First-principles data

[rev-vdW-DF2] the reaction Rh(hfac)(CO)2* + H* → Rh(CO)2* + Hhfac* on Rh(211), Hhfac: hexafluoroacetylacetone (enol), hfac: hexafluoroacetylacetonate (remark: this method puts whole depositions too far uphill): reaction energy for separately adsorbed reactants and products = -0.34 eV
[rev-vdW-DF2] the reaction CH2C(O)CCHC* → CHC(O)CCHC* + H* on Ir(100) (remark: not checked against measurements): reaction energy for separately adsorbed reactants and products = -0.39 eV